First-principles data

Crystal; Space group; Method; Remark; top zone-centre optical mode [cm^-1]
HgPdTl2Cl6; No. 12; DFT-PBEsol; without LO-TO splitting; 352
Zr2CAs; No. 194; SevenNet-l3i5 (machine-learned potential); without LO-TO splitting; 549